Simulation summary

Calculations on RaMnO2Br (Cmcm) with r²SCAN+U yield a DOS effective mass m$_d$* of the conduction band of 5.8 m_e, an effective density of states in the conduction band at room temperature of 3.5e+20 cm⁻³, an energy offset of the next same-spin conduction band of 0.44 eV, a hole effective mass of 5.4 m_e, a hole density-of-states effective mass of 9.1 m_e and an effective valence band density of states (300 K) of 6.9e+20 cm⁻³.
Calculations on rhombohedral Na$_6$GaF$_{12}$ (R-3) with r²SCAN yield a DOS effective mass m$_d$* of the conduction band of 2.2 m_e, an effective density of states in the conduction band at room temperature of 8.1e+19 cm⁻³, an energy offset of the next same-spin conduction band of 0.34 eV, a hole effective mass of 27 m_e, a hole density-of-states effective mass of 23 m_e and an effective valence band density of states (300 K) of 2.7e+21 cm⁻³.
With r²SCAN, we obtain for NaTaF6 (Fm-3m) a DOS effective mass m$_d$* of the conduction band of 32 m_e, an effective density of states in the conduction band at room temperature of 4.5e+21 cm⁻³, a splitting between the lowest and second-lowest conduction bands of 0.00 eV, a hole effective mass of 7.6 m_e, a hole density-of-states effective mass of 25 m_e and an effective valence band density of states (300 K) of 3.1e+21 cm⁻³.
With r²SCAN+rVV10, we obtain for orthorhombic LiAgSnBr$_4$ (Imma) a DOS effective mass m$_d$* of the conduction band of 1.0 m_e, an effective density of states in the conduction band at room temperature of 2.6e+19 cm⁻³, a splitting between the lowest and second-lowest conduction bands of 0.07 eV, a hole effective mass of 1.9 m_e, a hole density-of-states effective mass of 4.0 m_e and an effective valence band density of states (300 K) of 2e+20 cm⁻³.
With r²SCAN, we obtain for rhombohedral Sr$_2$EuV$_2$O$_8$ (R-3m) a DOS effective mass m$_d$* of the conduction band of 2.6 m_e, an effective density of states in the conduction band at room temperature of 1e+20 cm⁻³, an energy offset of the next same-spin conduction band of 0.28 eV, an energy separation to the opposite-spin conduction band minimum of 0.15 eV, a hole density-of-states effective mass of 41 m_e and an effective valence band density of states (300 K) of 6.7e+21 cm⁻³.
Calculations on orthorhombic BaSrMnSe$_3$ (Cmcm) with r²SCAN+rVV10 yield a DOS effective mass m$_d$* of the conduction band of 0.59 m_e, an effective density of states in the conduction band at room temperature of 1.1e+19 cm⁻³, an energy offset of the next same-spin conduction band of 0.33 eV, a hole effective mass of 4.7 m_e, a hole density-of-states effective mass of 8.4 m_e and an effective valence band density of states (300 K) of 6.1e+20 cm⁻³.
With r²SCAN, we obtain for FrBe2F5 (C2) a DOS effective mass m$_d$* of the conduction band of 0.50 m_e, an effective density of states in the conduction band at room temperature of 8.9e+18 cm⁻³, a splitting between the lowest and second-lowest conduction bands of 2.12 eV, a hole effective mass of 7.6 m_e, a hole density-of-states effective mass of 14 m_e and an effective valence band density of states (300 K) of 1.3e+21 cm⁻³.
With r²SCAN+rVV10, we obtain for triclinic C$_{11}$H$_8$ClN$_3$O (P-1) a DOS effective mass m$_d$* of the conduction band of 7.3 m_e, an effective density of states in the conduction band at room temperature of 4.9e+20 cm⁻³, a splitting between the lowest and second-lowest conduction bands of 0.03 eV, a hole effective mass of 5.8 m_e, a hole density-of-states effective mass of 5.3 m_e and an effective valence band density of states (300 K) of 3.1e+20 cm⁻³.
With r²SCAN+rVV10, we obtain for rhombohedral CaIn$_2$SnCl$_6$ (R3) a DOS effective mass m$_d$* of the conduction band of 3.0 m_e, an effective density of states in the conduction band at room temperature of 1.3e+20 cm⁻³, a splitting between the lowest and second-lowest conduction bands of 0.46 eV, a hole effective mass of 1.5 m_e, a hole density-of-states effective mass of 1.3 m_e and an effective valence band density of states (300 K) of 3.8e+19 cm⁻³.
With r²SCAN+rVV10, we obtain for tetragonal Ba$_2$CdZnSb$_2$F$_2$ (P-4m2) a DOS effective mass m$_d$* of the conduction band of 0.36 m_e, an effective density of states in the conduction band at room temperature of 5.4e+18 cm⁻³, a splitting between the lowest and second-lowest conduction bands of 1.53 eV, a hole effective mass of 0.44 m_e, a hole density-of-states effective mass of 2.3 m_e and an effective valence band density of states (300 K) of 8.9e+19 cm⁻³.
With r²SCAN, we obtain for triclinic RbMnTiS$_3$ (P-1) a DOS effective mass m$_d$* of the conduction band of 3.2 m_e, an effective density of states in the conduction band at room temperature of 1.5e+20 cm⁻³, an energy offset of the next same-spin conduction band of 0.13 eV, an energy separation to the opposite-spin conduction band minimum of 0.02 eV, a hole effective mass of 7.6 m_e and a hole density-of-states effective mass of 7.3 m_e.
With r²SCAN+U+rVV10, we obtain for tetragonal Tl$_2$WOCl$_5$ (I4mm) a DOS effective mass m$_d$* of the conduction band of 3.9 m_e, an effective density of states in the conduction band at room temperature of 1.9e+20 cm⁻³, an energy offset of the next same-spin conduction band of 0.00 eV, a hole effective mass of 2.2 m_e, a hole density-of-states effective mass of 2.3 m_e and an effective valence band density of states (300 K) of 8.7e+19 cm⁻³.
With r²SCAN+U+rVV10, we obtain for orthorhombic Ti$_2$I$_3$Cl$_3$ (Amm2) a DOS effective mass m$_d$* of the conduction band of 10 m_e, an effective density of states in the conduction band at room temperature of 8.3e+20 cm⁻³, an energy offset of the next same-spin conduction band of 0.00 eV, a hole effective mass of 2.9 m_e, a hole density-of-states effective mass of 6.4 m_e and an effective valence band density of states (300 K) of 4.1e+20 cm⁻³.
With r²SCAN+rVV10, we obtain for monoclinic C$_8$H$_{13}$NO$_3$S (P2$_1$) a DOS effective mass m$_d$* of the conduction band of 1.3 m_e, an effective density of states in the conduction band at room temperature of 3.8e+19 cm⁻³, a splitting between the lowest and second-lowest conduction bands of 0.36 eV, a hole effective mass of 21 m_e, a hole density-of-states effective mass of 14 m_e and an effective valence band density of states (300 K) of 1.4e+21 cm⁻³.
Calculations on monoclinic NaVMo$_2$O$_8$ (C2/m) with r²SCAN+U yield a DOS effective mass m$_d$* of the conduction band of 3.6 m_e, an effective density of states in the conduction band at room temperature of 1.7e+20 cm⁻³, an energy offset of the next same-spin conduction band of 0.64 eV, an energy separation to the opposite-spin conduction band minimum of 0.55 eV, a hole effective mass of 5.6 m_e and a hole density-of-states effective mass of 6.0 m_e.
With r²SCAN+U+rVV10, we obtain for tetragonal Cs$_2$NiO$_2$ (I4/mmm) a DOS effective mass m$_d$* of the conduction band of 22 m_e, an effective density of states in the conduction band at room temperature of 2.5e+21 cm⁻³, an energy offset of the next same-spin conduction band of 0.00 eV, a hole effective mass of 20 m_e, a hole density-of-states effective mass of 19 m_e and an effective valence band density of states (300 K) of 2.1e+21 cm⁻³.